Formula, Space group, Case, Theory, Remark, Substitution energy [eV]
Bi2STeCl2, No. 156, "O_{Cl} center (site 1 of 2), 1-in-8 replacement", rVV10, -, 0.9
In3AlPAs3, No. 6, "Pb_{Al} center, 1-in-4 replacement", LDA, doubtful: it includes the strain energy of another functional's geometry, 1.6
PdIn, Pm-3m, "Be substituting for Pd, 1 in 16", HSE06, doubtful, 2.6
H3Sn2PCO3Cl2, P-1, "Ge substituting for P, 1 in 4", rVV10, -, 3.5
hexagonal Sb2Te, -, "P_{Te} center (6-fold site), 1-in-12 replacement", r2SCAN+D3(BJ), -, 0.7
Ra2ScPtO6, Fm-3m, "S substituting for O, 1 in 24", r2SCAN, -, 3.2
Ta2NbCN2, No. 156, "B_{N} center (next to 6 Ta), 1-in-8 replacement", PBEsol, -, 3.6
HfSb, No. 198, "Zr_{Hf} center, 1-in-16 replacement", r2SCAN, -, -0.4
Mg2YPt9, No. 123, "Ca_{Mg} center, 1-in-4 replacement", TM, doubtful: it includes the strain energy of another functional's geometry, 0.2
Hf2Ga2Al, P4/mbm, "Ti substituting for Hf, 1 in 16", PBEsol, -, 0.3
SnSi4C5, No. 156, "Ga_{Si} center (site 1 of 4), 1-in-16 replacement", MACE-MPA-0 (machine-learned potential), -, 1.1
Mg2Hg4Se3Te3, No. 1, "Al_{Hg} center (site 3 of 4), 1-in-12 replacement", r2SCAN+SOC, doubtful: it includes the strain energy of another functional's geometry, -0.6
Cu2In3Ga, No. 115, "Sn_{In} center (site 2 of 3), 1-in-12 replacement", PET-MAD-S 1.6 (machine-learned potential), -, 0.2
IrNi, No. 166, "Cu_{Ni} center, 1-in-16 replacement", r2SCAN+rVV10, -, 0.2
ScNi2B, No. 153, "Pd_{Ni} center, 1-in-18 replacement", PBEsol, -, -0.1
Cd3Zn5S5Se3, Cm, "As substituting for Se (next to 2 Cd and 2 Zn), 1 in 6", PBEsol, -, 1.8
V3C2Si, No. 194, "Al_{Si} center, 1-in-8 replacement", r2SCAN, -, -0.3
Rb3WO3F3, No. 146, "S_{O} center, 1-in-9 replacement", PBEsol, -, 2.5
GeSi4, No. 141, "Sn_{Ge} center, 1-in-10 replacement", TPSS, doubtful: it includes the strain energy of another functional's geometry, 0.6
TiSn4S2Se8, No. 156, "As_{S} center (site 2 of 2), 1-in-6 replacement", rVV10, -, 1.5
Ca2TaPt3Ge4, No. 21, "Sb_{Ge} center (site 3 of 3), 1-in-12 replacement", PET-OMAD-S (machine-learned potential), -, 0.3
Cu4ZnAl, No. 12, "Ga_{Zn} center, 1-in-6 replacement", r2SCAN+rVV10, -, -0.1
Zr3IrNi2Zn3, No. 189, "Co_{Ni} center, 1-in-6 replacement", PET-OMat-S (machine-learned potential), -, 0.2
PdPt3S4, P42/m, "I substituting for S, 1 in 16", PBEsol, -, 2.0
La2Rh3PdGa4, No. 21, "Sn_{Ga} center (site 1 of 3), 1-in-12 replacement", SevenNet-0 (machine-learned potential), -, 0.2
Ti2Rh, No. 139, "Sn_{Ti} center, 1-in-18 replacement", r2SCAN, -, 0.3
TiCoSi, P-62m, "Mn substituting for Ti, 1 in 9", r2SCAN, -, 1.1
Pt2Al3, No. 164, "Zn_{Al} center (11-fold site), 1-in-27 replacement", PBEsol, doubtful, 0.8
CaPd3Au2, P6/mmm, "Cd substituting for Ca, 1 in 6", rev-vdW-DF2, doubtful: it includes the strain energy of another functional's geometry, 2.6
luzonite (Cu3AsS4), -, "Sn_{Cu} center (site 1 of 2), 1-in-12 replacement", PET-OMat-S (machine-learned potential), -, 0.7
Rb2NiAs2, No. 15, "Au_{Ni} center, 1-in-6 replacement", MACE-MPA-0 (machine-learned potential), -, 0.4
cadmium oxide, No. 140, "N_{O} center, 1-in-16 replacement", MACE-MPA-0 (machine-learned potential), -, 4.3